scandium gallium germanide (Sc3Ga4Ge2) [P-62m], (10-10) slab, 5.9 Å film by DFT (LDA) (remark: doubtful: it includes the strain energy of another functional's geometry) -> surface energy σ 1.2 J/m2
InAl3N2P2 [P3m1], (11-20) surface, 5.3 Å film by DFT (r2SCAN) -> surface energy σ 0.5 J/m2
C40 titanium disilicide(11-20), 3.9 Å film by DFT-PBEsol -> surface energy σ 2.0 J/m2
tetragonal triuranium silicide(101), 9.7 Å film by HSE03 (remark: doubtful: it includes the strain energy of another functional's geometry) -> surface energy σ 1.8 J/m2
ThAsS [P4/nmm], (101) surface, 7.2 Å film by r2SCAN+D4 -> surface energy σ 1.1 J/m2
iridium rhodium germanide (IrRhGe4) [I4_1/amd], (010) slab, 8.3 Å film by DFT-PBEsol -> surface energy σ 1.2 J/m2
intermetallic Ta3WMo2(100) [Cmmm], 4.6 Å film by hybrid DFT (HSE06) (remark: doubtful: it includes the strain energy of another functional's geometry) -> surface energy σ 2.9 J/m2
RbKCl2 [Fm-3m], (110) surface, 8.1 Å film by DFT-PBEsol -> surface energy σ 0.2 J/m2
Hf2Pt2InSb [I-42d], (110) surface, 8.9 Å film by hybrid DFT (HSE06) (remark: doubtful: it includes the strain energy of another functional's geometry) -> surface energy σ 1.9 J/m2
L10 CoNi(110), 5.1 Å film by DFT-PBEsol -> surface energy σ 2.8 J/m2
Y3RhPd2InSn2(110) [Amm2], 7.1 Å film by DFT (r2SCAN) -> surface energy σ 1.4 J/m2
In4GaTe4Se(100) [Imm2], 8.5 Å film by DFT-PBEsol -> surface energy σ 0.4 J/m2
CsRb2MgBr5 [Immm], (100) surface, 5.2 Å film by DFT (r2SCAN) -> surface energy σ 0.2 J/m2
intermetallic Ni4Cu3(100) [I4/mmm], 6.2 Å film by hybrid DFT (HSE06) (remark: doubtful: it includes the strain energy of another functional's geometry) -> surface energy σ 1.3 J/m2
intermetallic FeCoNi3(010) [Cmcm], 17.3 Å film by SevenNet-l3i5 (machine-learned potential) -> surface energy σ 2.3 J/m2
titanium tin nitride (Ti2SnN) [R3m], (11-20) slab, 6.1 Å film by hybrid DFT (HSE06) (remark: doubtful: it includes the strain energy of another functional's geometry) -> surface energy σ 1.6 J/m2
intermetallic BaPtZn(11-20) [P-6m2], 4.4 Å film by r2SCAN+SOC -> surface energy σ 0.7 J/m2
intermetallic AuAg(10-10) [P-3m1], 9.9 Å film by DFT-PBEsol (remark: doubtful: the cells may differ in a second way, such as a distortion that only some of them made, so their differences needn't come from the stated change) -> surface energy σ 1.0 J/m2
Cs2UO4 [I4/mmm], (100) surface, 10.9 Å film by hybrid DFT (HSE06) -> surface energy σ 0.4 J/m2
bismuth gallium oxide (Bi3GaO6) [P2_1/c], (001) slab, 4.1 Å film by DFT (LDA) (remark: doubtful: it includes the strain energy of another functional's geometry) -> surface energy σ 1.4 J/m2
magnesium zirconium oxide (Mg2ZrO4) [C2/m], (010) slab, 5.0 Å film by MACE-MPA-0 (machine-learned potential) -> surface energy σ 1.4 J/m2
tin selenide (SnSe3) [P2_1/m], (100) slab, 11.2 Å film by PET-MAD-S 1.6 (machine-learned potential) -> surface energy σ 0.1 J/m2
barium indium oxide (Ba2InO4) [I4/mmm], (100) slab, 10.5 Å film by DFT-PBEsol -> surface energy σ 0.8 J/m2
YMnSiN(100) [P4/nmm], 7.2 Å film by vdW-DF2 (remark: doubtful: it includes the strain energy of another functional's geometry) -> surface energy σ 1.5 J/m2